DFT results

Ti8CN2 (No. 12) | r²SCAN | V/N: 13.6 A^3/atom
Mg2CdZnSe4 (No. 121) | r²SCAN+rVV10 | V/N: 25.6 A^3/atom
Li3Pd4Sb (No. 229) | r²SCAN+rVV10 | V/N: 14.4 A^3/atom
Ho2NiSi (P21/m) | r²SCAN | V/N: 20.8 A^3/atom